Computed values

Si2H6* + Cl* → SiH3SiH2* + HCl* on CoSi2(111) (Si termination, precovered with 9.0 Cl per nm²), 1.12 nm² cell by rev-vdW-DF2 (remark: this method missed its lab check on clean surfaces' barriers; the surface itself rearranges; the layer rearranges into a higher form than its reference, and a lower one may exist; an adsorbed state may be short-lived; the barrier may be too high, as the path starts above the reactants' lowest state; may include a further rebuilding of the surface) -> reverse activation barrier from the separately adsorbed products 1.58 eV
a free-standing (101) film of 8 cation layers cut from polar orthorhombic (Pca21) HfO2, polar axis c, with 1 × (O replaced by 2 Cl) on each face per 36 Å² cell by one-shot HSE06 on r2SCAN+rVV10 orbitals and geometries (remark: not checked against measurements; includes the effect of the field from its faces' net charge; it may have no barrier to the lower form; only metastable) -> slab excess energy over the bulk crystal and isolated HCl and H2O at 0 K, divided by the combined area of both faces 0.766 J/m2, relative energy (references: monoclinic P21/c bulk, free HCl and free H2O, 0 K) 289.5 meV per cation
wurtzite GaN (P63mc), B on Ga's site next to Mn on Ga's site, charge +2, spin 1, about Cs symmetry, nucleus: Mn with 4 N at 1.69 to 1.85 Å, part of the defect and with the most spin by DD-PBE0 on HSE06 geometries -> spin density integrated over the atom's Voronoi cell 2.027 electrons
CoSi (P2_13), freestanding (100) thin film (t = 1.75 nm), 32 atomic layers, both faces Co/Si-terminated and cut 0.87 Å above the next Co/Si layer, with 5.2 H atoms/nm² adsorbed in an ordered layer on the top face, 300 K, current along the less conductive in-plane <100> axis by DFT (r2SCAN) (remark: not checked against measurements; magnetic here, unlike the bulk, perhaps spuriously; functionals differ widely on its moments) -> ballistic conductance per unit width at E − EF = -0.2 eV 4.04 G₀/nm, ballistic conductance per unit width at E − EF = -0.1 eV 3.27 G₀/nm, ballistic conductance per unit width at E − EF = +0.1 eV 3.22 G₀/nm, ballistic conductance per unit width at E − EF = +0.2 eV 3.83 G₀/nm
TaF5(ads) → TaF4(ads) + F(ads) on TaSi2(10-12) (Si termination, Si precoverage 15.7 nm⁻²), 1.53 nm² cell by rev-vdW-DF2 (remark: the layer has a lower arrangement that the search missed; the surface itself rearranges; the layer is metastable) -> stretched Ta-F bond length in the TS geometry (bond breaking) 2.54 Å, magnitude of the TS imaginary frequency with the slab atoms held fixed 14 cm^-1, q_ads(TS), net Bader charge -0.69 e, ZPE correction to Ea,fwd -0.01 eV
amorphous In-Ga-Zn oxide (In:Ga:Zn = 1:3:6), Zn atom (bonded to 3 O at 1.83 to 2.10 Å), defect-free, quenched sample 8 by LAK on r2SCAN geometries (remark: such values missed their lab check; a learned potential made the glass; the sign means little, as η is near 1) -> ⁶⁷Zn NMR quadrupolar coupling parameter C_Q 50.1 MHz
gaseous Mn2(C8H6)(CO)6 (C8H6 has SMILES C1=CC2=CC=CC2=C1), from the crystal with space group P-1, 1 formula unit per primitive cell by rev-vdW-DF2 -> μ 0.00 D, harmonic wavenumber of the lowest-frequency vibrational mode 19 cm^-1, d_avg(Mn–C) 2.021 Å
Ni3Si (Pm-3m), vacancy-assisted La migration, on Ni's site, paired with a vacancy of Ni, rich limits set by the pure elements or spontaneous vacancies, ignoring other compounds by optB86b-vdW on r2SCAN geometries (remark: the same calculation in r2SCAN missed its lab check; an upper bound; diffusion in real samples may be far faster) -> activation energy of diffusion with equilibrium vacancies, Ni-rich 1.80 eV, activation energy of diffusion with equilibrium vacancies, Si-rich 1.20 eV
bare Al(111), surface Al atom (bonded to 9 Al, and to F of the adsorbate; 0.3 Å above the adsorbate-free surface's top heavy atom; one of 3 alike) beside intact adsorbed MoF6, coverage 0.91 per nm² by RPBE ΔSCF on r2SCAN+rVV10 geometries (remark: its lab check passed, but had no case like this; at best metastable, as a reacted form is lower) -> Al 2p3/2 core-level binding energy relative to EF (calibrated against one experimental peak) 73.18 eV, aluminum 2p3/2 core-electron binding energy shift (ΔCEBE) from the same level in the substrate 0.53 eV
amorphous ternary oxide containing gallium and zinc in a mole ratio of 2 to 1, Ga atom (bonded to 4 O at 1.83 to 1.98 Å), defect-free, quenched sample 7 by LAK on r2SCAN geometries (remark: such values missed their lab check; a learned potential made the glass) -> ⁷¹Ga C_Q 25.9 MHz
stibnite Sb2S3, Bi-on-S substitution (BiS), on the 4c site with 3 Sb neighbours at a mean 2.75 Å by DD-RSH-CAM (remark: spin-orbit coupling matters here, and is left out; a lower state may be missing; this method missed its lab check) -> transition level ε(3+/1+) measured from the VBM 0.65 eV, transition level ε(3+/1+) measured down from the CBM 1.16 eV, transition level ε(1+/1-) measured from the VBM 1.10 eV, transition level ε(1+/1-) measured down from the CBM 0.72 eV
NiAl (Pm-3m), Zn randomly substituted for Al, 6.1 per 100 lattice sites, or 12% of the Al sites, atoms at rest, averaged over directions by r2SCAN + Kubo-Greenwood on PBEsol geometries -> residual electrical resistivity 2.5 micro-ohm cm, residual resistivity per unit defect concentration 0.41 μΩ cm per % of sites
short-circuited TiN(111)/Hf0.5Zr0.5O2(001)/TiN(111) capacitor with a polar Pca2_1 film and Ti-terminated electrodes, 8 cation planes thick, ordered alloy, rock-salt TiN strained to fit the film, abrupt single-domain model, polarization counted from cubic fluorite, with 1/2 O removed and 1/2 N added for each outermost cation at its top interface, polarized toward the top interface, planes counted from the interface that the polarization points away from by r2SCAN+rVV10 (remark: not checked against measurements; the film became distorted at an interface) -> electronic density of states D(EF) in cation layer 7 0.025 per eV per cation, electronic density of states D(EF) in cation layer 8 0.17 per eV per cation
diamond (C), pair made of a substitutional Ge atom and a monovacancy (GeC–VC), charge +1, spin 1/2, about C2h symmetry, nucleus: C with 4 C at 1.54 to 1.56 Å, 2.46 Å from the atom with the most spin, mean of 2 alike by DD-PBE0 on HSE06 geometries -> carbon-13 contact hyperfine coupling 9.20 MHz, dipolar ¹³C hyperfine coupling constant T (A∥ = a_iso + 2T) 2.34 MHz, spin density integrated over the atom's Voronoi cell 0.016 electrons
WC (P-6m2), freestanding [0001]-oriented nanowire, 0.43 nm in diameter,, 4 atoms per repeat, as W2C2 by DFT (r2SCAN) -> bond deficit of the ideal cut normalised to the bulk bond count (r_cut = 2.64 Å) 50 %, undercoordinated atom fraction (as cut, before relaxation) 100 %
In2O3 (Ia-3) with Se on 2.08% of the O sites (9.5×10²⁰ cm⁻³), periodic array of neutral dopants, at the undoped r2SCAN lattice, no spin-orbit coupling by TASK on r2SCAN geometries (remark: not checked against measurements) -> theoretical mean energy of the Se p level in the gap above the valence band edge 0.54 eV, theoretical lowest energy of the Se-derived p level in the gap, relative to the valence band maximum 0.21 eV, theoretical top of the Se p level in the gap, above the valence band edge 0.80 eV, electron filling of the selenium p level in the bandgap 100 %, projected weight on Se of the Se p-orbital gap state 28 %
Si, pair made of a substitutional S atom and Ni at an interstitial site (S_Si–Ni_i), charge +1, spin 1/2, about C1 symmetry, nucleus: Ni with 1 S at 2.22 Å and 5 Si at 2.28 to 2.57 Å, part of the defect and with the most spin by DD-PBE0 on HSE06 geometries (remark: not checked against measurements) -> eQV_zz/h for ⁶¹Ni -9.91 MHz
bilayer CaCl2 of CdI2 type with parallel layers in AbC/AbC stacking, sites lettered from the bottom, anions in capitals by DFT (LDA) (remark: not checked against measurements) -> interlayer separation measured between the facing planes of atoms 2.805 Å, in-plane rigid-layer mode frequency 21.0 cm^-1, LB mode frequency (rigid-layer approximation) 41.4 cm^-1
the reaction Mo((CH3)3CN)2(N(CH3)2)2* → Mo((CH3)3CN)2(CH3NCH2)(N(CH3)2)* + H* on Mo(110) precovered with 24.0 B per nm², 1.75 nm² cell by harmonic transition-state theory on RPBE//rev-vdW-DF2 (remark: the search may have missed a lower arrangement of the layer) -> log10(k1/s⁻¹), forward step, T = 200 °C 6.5, log10(k1/s⁻¹), forward step, T = 300 °C 7.8, log10(k1/s⁻¹), forward step, T = 400 °C 8.8, log10 of the reactive sticking probability at 300 °C -13.9
HF2⁻-induced splitting of the Sn–O bond in a water-solvated tin silicate cluster (SnF3-OSi(OH)3), 3 further explicit waters, etchant at 1 mol/L, a path on which the metal first binds the new group by ωB97M-V/SMD//B3LYP-D4 (remark: this method missed its lab check; includes the metal's uptake of water; the metal may hold too few waters; forms with a further bridge, which can be much lower, were left out) -> relative Gibbs energy of IM3 (bond unbroken, new non-aqua ligand on the metal center, separated reactants = 0, 25 °C) -162.0 kJ/mol, free energy of the Sn–O bond-breaking transition state TS4 relative to the isolated reactants at 25 °C -114.5 kJ/mol, Gibbs free energy of the product complex relative to the separated reactants at 25 °C -170.9 kJ/mol
elementary step CHOH* → COH* + H* on the Si-terminated ZrSi2(021) surface, axes c < a < b by RPBE//rev-vdW-DF2 -> ETS − EIS, with the adsorbed reactant as initial state 1.04 eV
amorphous In-Ga-Zn-O (In:Ga:Zn = 2:1:1), O atom (bonded to 2 In and 1 Zn; 3.85 Å from the defect) at an O vacancy with one H 2.3 Å away (charge -1; as H on metal; the missing O was bonded to 1 In and 2 Ga; the metals nearest to the vacant site are Ga at 1.7 Å, In at 1.7 Å, Ga at 2.2 Å, Zn at 3.2 Å and In at 3.2 Å) by DFT (r2SCAN) (remark: not checked against measurements; a learned potential made the glass; it may ionize in a larger cell; metals trap two of the electrons, and in HSE06 such forms are almost never as stable as charge +1; without the cell's charged background, about 0.2 eV higher per unit of positive charge; with the core hole its sign may differ) -> initial-state contribution to the O 1s binding energy shift from the average over O atoms in the defect-free film -0.30 eV, defect-induced initial-state shift in the O 1s binding energy of the same atom 0.03 eV
amorphous ternary oxide containing indium and gallium in a mole ratio of 1 to 5, Ga atom (bonded to 5 O; 3.90 Å from the defect) at an O vacancy holding two H (charge 0; as two H on metals; the missing O was bonded to 3 Ga; nearest metals Ga at 1.9 Å, Ga at 2.0 Å, Ga at 2.1 Å, Ga at 3.7 Å and Ga at 3.9 Å) by DFT (r2SCAN) (remark: such values missed their lab check; a learned potential made the glass) -> ⁷¹Ga C_Q -25.5 MHz, ηQ 0.55
monoclinic ZrO2 (P21/c), Ca on Zr's site next to F on O's site, charge 0, spin 1/2, on the O site with 3 Zr at a mean 2.09 Å, about C1 symmetry, nucleus: Zr with 7 O at 2.04 to 2.35 Å, 2.06 Å from the atom with the most spin by r2SCAN on HSE06 geometries (remark: this charge is never the stable one) -> quadrupolar coupling constant of ⁹¹Zr 25.6 MHz, spin density integrated over the atom's Voronoi cell -0.016 electrons